Computed values

At the r2SCAN+U level, monoclinic Cs2NaNiF6 (space group C2/m, monoclinic) shows a shortest Ni–F bond length of 1.79 Å, a shortest Na–F bond length of 2.26 Å and a shortest Cs–F bond length of 3.09 Å.
According to r2SCAN meta-GGA, tetragonal BaCaLa2Co (space group P4/mmm, tetragonal) has a volume of 36.7 Å³ per atom.
According to r2SCAN meta-GGA, monoclinic Ag7ZnAl4 (space group C2/m, monoclinic) has a ⟨V_Bader⟩(Ag) of 19.1 Å3, a ⟨V_Bader⟩(Zn) of 13.6 Å3 and a ⟨V_Bader⟩(Al) of 11.7 Å3.
At the r2SCAN meta-GGA level, monoclinic Ag2Au4Zn5 (space group C2/m, monoclinic) shows a N(EF) of 0.27 per eV per atom.